Computed values

- gaseous C2H4, name: ethylene: r²SCAN-D4//ωB97X-D3(BJ) ionization energy (adiabatic) 10.17 eV